## diamond cubic Si [Fd3̄m, #227], Tc interstitial (Tcᵢ), charge -1, spin 1, about Td symmetry, nucleus: Tc with 10 Si at 2.44 to 2.72 Å, part of the defect and with the most spin
PBEsol on HSE06 geometries results
remark: transition-metal guests' couplings missed their lab check; sensitive to the k-mesh; the orbital term is left out, and may be large
isotropic ⁹⁹Tc hyperfine coupling a: -62.2 MHz
axial ⁹⁹Tc hyperfine coupling b (A∥ = a + 2b): 0.00 MHz